First-principles data

CHGNet 0.3.0 (machine-learned potential) predicts that the (100) face of monoclinic B1 C1 Ti2 (P2$_{1}$/m) (slab thickness = 4.4 Å) has a surface energy γ of 1.6 J m⁻². PBEsol predicts that the (110) face of cubic columbium (Nb) (Im-3m) (slab thickness = 13.9 Å) has a surface energy γ of 2.3 J m⁻². When Nb (Im-3m) is measured, the mean surface energy is 2.1 J/m² (high temperature, near melting point).